Simulation summary

Formula & Symmetry & Functional & Mean density of states in a window of roughly ±0.4 eV centred on E$_F$ [states/eV per atom] \\
\hline
Ge1 Pd5 & C2/m & PBEsol & 0.745 \\
Sr2TiMoO6 & P4/mmm & r²SCAN & 0.277 \\